Calculated properties

[GGA-PBEsol] interface diffusion of Pd along the Cu(111)‖3C-SiC(111) coincidence interface (Si-terminated 3C-SiC), 13:9 coincidence cell, rotation angle 13.9°, SiC strained by -1.4% and -1.4% (remark: the same calculation in r2SCAN missed its lab check; an idealized interface): diffusion barrier of the Pd_CuV_Cu pair along [-101] = 0.93 eV, diffusion barrier of the Pd_CuV_Cu pair along [1-21] = 0.93 eV